{"compound": "ZrPtGe", "space_group": "Pnma", "system": "(010) surface, 7.9 Å film", "method": "r2SCAN meta-GGA", "specific surface energy [J m-2]": 2.12}
{"compound": "Sc3In3Al2N8", "space_group": "P3m1", "system": "neutral O in an interstitial position, 32-atom cell, from the pure elements", "method": "r2SCAN+rVV10", "defect formation energy [eV]": 0.16}
{"compound": "MoFeRh14", "space_group": "P4/mmm", "method": "BEEF-vdW", "mean density of states in a window of roughly ±0.4 eV centred on E_F [states/eV per atom]": 1.244, "electron spin polarization in an energy window around E_F [%]": 2.81, "largest local spin magnetic moment μ_spin [Bohr magnetons]": 3.008}
{"compound": "La2MoO6", "space_group": "I41/acd", "system": "Pt substituting for Mo, 1 in 4", "method": "r2SCAN meta-GGA", "substitutional energy [eV]": 9.76}
{"compound": "Ba2ScSnO6", "space_group": "Fm-3m", "system": "In-for-Sn substitution, 1 in 4", "method": "HSE06 hybrid DFT", "mean density of states in a window of roughly ±0.4 eV centred on E_F [states/eV per atom]": 0.600}
{"compound": "SnGe3O8", "space_group": "C2/m", "method": "EV93", "calculated largest energy gap near the Fermi level [eV]": 1.875, "calculated energy gap between occupied and unoccupied states [eV]": 1.875}
{"compound": "Mg2Zn5FeSe4Te4", "space_group": "P3m1", "system": "far pair", "method": "SevenNet-l3i5 (machine-learned potential)", "remark": "doubtful: the cells may differ in a second way, such as a distortion that only some of them made, so their differences needn't come from the stated change", "E_int of the pair (< 0 for attraction) [eV]": -0.028}
{"compound": "Cs2MgCdSbAs", "space_group": "I212121", "method": "r2SCAN meta-GGA", "bulk modulus B_0 [GPa]": 20}
{"compound": "Cu3Si2", "space_group": "R-3m", "method": "vdW-DF3-opt2", "mean density of states in a window of roughly ±0.4 eV centred on E_F [states/eV per atom]": 0.284}
{"compound": "fluorite-type radium fluoride (110) surface", "system": "4.5 Å film", "method": "TASK", "remark": "doubtful: the result may have an error that comes from the set-up or the analysis", "calculated minimum direct energy gap [eV]": 6.857}
{"compound": "BaZnGa (010) surface", "space_group": "Pnma", "system": "7.3 Å film", "method": "GGA-PBEsol", "mean density of states in a window of roughly ±0.2 eV centred on E_F [states/eV per atom]": 0.767}
{"compound": "cobalt distannide (CoSn2)", "space_group": "I4/mcm", "system": "Ge-for-Co substitution, 1 in 8", "method": "HSE06 hybrid DFT", "remark": "doubtful: it includes the strain energy of another functional's geometry", "substitutional energy [eV]": 0.95}